Computed values

GaN, complex formed by Ga-site Be and a vacant N site, defect charge +2, Cs point symmetry by r²SCAN → average distance between the defect Be atom and 3 neighboring N atoms 1.697 Å, total spin moment m_spin 0 μB
ferroelectric Pca2_1 ZrO2(111) film sandwiched between Ru(0001) electrodes under short-circuit conditions, 6 cation planes thick, hcp Ru strained to fit the film, abrupt single-domain model, polarization counted from cubic fluorite, with 1/2 H added for each outermost cation at its top interface, polarized away from the top interface by PBEsol on r2SCAN+rVV10 geometries (remark: not checked against measurements; includes any change in the interface's reconstruction) → energy change from the stoichiometric interface, relative to H2 at 0 K, uncorrected -0.34 eV per H added
InP, In-site Nb, net spin moment: 1 μB for charge +1, 2 μB for charge 0 by HISS + one-dimensional multiphonon theory with HSE06 coupling (remark: from an extrapolated curve; other routes probably dominate; such values missed their lab check badly, and real capture can be far faster) → hole capture cross-section σ_p at 300 K via direct multiphonon emission, defect charge q = 0 before capture 9.2e-22 cm²
one bromine atom on suspended defect-free monolayer 1H-MoS2, at the penetration transition state by RPBE-D3(0) on r2SCAN+rVV10 geometries (remark: bonds of the sheet break open; new bonds form within the sheet; the top may be in a higher spin state) → total spin moment M_s 1 μB
C-type Y2O3, Y-site Zn, charge 0, spin 1/2, on the Y site with 6 O at a mean 2.28 Å, about C1 symmetry, nucleus: O with 4 Y at 2.26 to 2.37 Å, 2.79 Å from the atom with the most spin by r2SCAN on HSE06 geometries (remark: a lower, rearranged state exists; the sign means little, as η is near 1) → oxygen-17 quadrupole coupling constant (QCC) 1.39 MHz
beta-Ga2O3 (C2/m), F on O's site next to Ge on Ga's site, charge 0, on the O site with 3 Ga at 1.84 to 1.94 Å and the Ga site with 4 O at 1.84 to 1.87 Å by r²SCAN (remark: such values missed their lab check, which had only other elements) → initial-state chemical shift of the gallium 2p binding energy for one atom 1.9 Å from the centre of the defect, referenced to the perfect lattice 0.14 eV, initial-state chemical shift of the gallium 2p binding energy for one atom 2.7 Å from the centre of the defect, referenced to the perfect lattice 0.18 eV, initial-state chemical shift of the gallium 2p binding energy for one atom 3.4 Å from the centre of the defect, referenced to the perfect lattice 0.20 eV, initial-state chemical shift of the gallium 2p binding energy for one atom 3.7 Å from the centre of the defect, referenced to the perfect lattice -0.01 eV, initial-state chemical shift of the gallium 2p binding energy for one atom 4.2 Å from the centre of the defect, referenced to the perfect lattice 0.01 eV
Be segregated at the Σ3 (111)[1-10] symmetric tilt grain boundary in fcc Cu, one impurity atom per 0.66 nm² by RPBE (remark: only its sign in r2SCAN was checked against measurements) → ΔW_sep per solute atom (Rice-Wang), solute at the most stable site of either fracture surface, negative for embrittlement 0.01 eV
reaction HI* → H* + I* on Rh(111) precovered with 1.9 (EtCp) per nm², lateral cell area: 1.57 nm² by harmonic transition-state theory on r2SCAN+rVV10//rev-vdW-DF2 (remark: the same calculation in rev-vdW-DF2 missed its lab check on clean surfaces' barriers; the saddle is mainly another motion than the bond's breaking; the slab's lower magnetic state isn't used) → log10 of the forward rate coefficient in s⁻¹ at 200 °C 12.0, log10 of the forward rate coefficient in s⁻¹ at 300 °C 12.1, log10 of the forward rate coefficient in s⁻¹ at 400 °C 12.2, lg(k_rev/s⁻¹) at 300 °C, site-normalised, unit coverages -7.4
an extra Al atom in amorphous Hf2Si2O5N2, Fermi level at mid-gap by HSE06 on r2SCAN geometries (remark: not checked against measurements; a learned potential made the glass) → stable charge state q 3 e
2H-WSe2 (P63/mmc) with 6.25% of the Se atoms replaced by F (2.0×10²¹ cm⁻³), layered bulk, q = 0 dopants in a periodic supercell, cell fixed at the host r2SCAN+rVV10 lattice, dopant site m, spin-orbit coupling not included by r2SCAN on r2SCAN+rVV10 geometries (remark: not checked against measurements; another form is close in energy, and other methods may prefer it) → computed center of gravity of the majority-spin in-gap impurity band relative to the valence-band maximum 0.29 eV, computed energy of the in-gap impurity band bottom in the majority-spin channel with respect to the valence band edge 0.13 eV, computed upper edge of the majority-spin impurity band in the gap, measured from the valence band maximum 0.43 eV, occupied fraction of the impurity-derived majority-spin gap states 100 %, F contribution to the majority-spin impurity band in the band gap 6 %, in-gap IB weight on the NN atoms of F (majority spin, ↑) 75 %
bond-breaking step N2H4* → NH2NH* + H* on iodine-precovered molybdenum (110), 6.2 I nm⁻², lateral cell area: 1.12 nm² by rev-vdW-DF2 → breaking N-H bond distance at the TS 1.43 Å, magnitude of the TS imaginary frequency with the slab atoms held fixed 1347 cm-1, net charge on the adsorbate at the saddle point (Bader partitioning) -0.40 e, ZPE correction to the forward barrier -0.22 eV
monoclinic HfO2 (P21/c), C on O's site next to La on Hf's site, charge -2, spin 1/2, on the O site with 4 Hf at a mean 2.20 Å, about C1 symmetry, nucleus: O with 4 Hf at 2.09 to 2.34 Å, 2.65 Å from the atom with the most spin by PBEsol on HSE06 geometries → isotropic ¹⁷O hyperfine constant A_iso -17.5 MHz, A_dip(¹⁷O) (A∥ = A_iso + 2A_dip) -5.18 MHz, integrated spin magnetization in the atom's Voronoi volume 0.037 electrons